Task: estimate the r2SCAN+rVV10 result for Rb2FeTe2 [Ibam].
Answer: mean Bader charge (Rb) 0.77 e, mean Bader charge (Fe) 0.68 e and mean Bader charge (Te) -1.11 e

Task: estimate the r2SCAN meta-GGA result for Ba3CaAl8 [R3m].
Answer: mean Bader charge (Ba) 0.96 e, mean Bader charge (Ca) 1.31 e and mean Bader charge (Al) -0.52 e

Q: What does r2SCAN meta-GGA give for Tb2Co2I [P63/mmc]?
A: The mean Bader charge (Tb) is 1.47 e, the mean Bader charge (Co) is -1.04 e and the mean Bader charge (I) is -0.86 e.

Task: estimate the r2SCAN meta-GGA result for Y2PtSe [Cmcm].
Answer: mean Bader charge (Y) 1.76 e, mean Bader charge (Pt) -1.99 e and mean Bader charge (Se) -1.54 e

Q: What does r2SCAN meta-GGA give for Tm3PbC [Pm-3m]?
A: The mean Bader charge (Tm) is 1.48 e, the mean Bader charge (Pb) is -2.11 e and the mean Bader charge (C) is -2.33 e.

Q: What does r2SCAN meta-GGA give for MgCo2Ga2 [P4/m]?
A: The mean Bader charge (Mg) is 1.57 e, the mean Bader charge (Co) is -0.59 e and the mean Bader charge (Ga) is -0.20 e.

Task: estimate the r2SCAN meta-GGA result for Sc3N2S [P-3m1].
Answer: mean Bader charge (Sc) 1.77 e, mean Bader charge (N) -1.96 e and mean Bader charge (S) -1.40 e

Q: What does r2SCAN+rVV10 give for C14H14CdN4S2 [P21/c]?
A: The mean Bader charge (Cd) is 1.25 e, the mean Bader charge (C) is 0.10 e, the mean Bader charge (N) is -1.30 e, the mean Bader charge (H) is 0.16 e and the mean Bader charge (S) is 0.13 e.

Task: estimate the r2SCAN+rVV10 result for NaAgSnSe3 [P21/m].
Answer: mean Bader charge (Na) 0.85 e, mean Bader charge (Ag) 0.32 e, mean Bader charge (Sn) 1.36 e and mean Bader charge (Se) -0.84 e

Q: What does r2SCAN+rVV10 give for KAgMgCl6 [C2]?
A: The mean Bader charge (K) is 0.88 e, the mean Bader charge (Ag) is 0.95 e, the mean Bader charge (Mg) is 1.74 e and the mean Bader charge (Cl) is -0.59 e.

Task: estimate the r2SCAN meta-GGA result for PdAgZn4 [C2/m].
Answer: mean Bader charge (Pd) -0.60 e, mean Bader charge (Ag) -0.31 e and mean Bader charge (Zn) 0.23 e

Q: What does r2SCAN meta-GGA give for Y2C3 [I-43d]?
A: The mean Bader charge (Y) is 1.73 e and the mean Bader charge (C) is -1.15 e.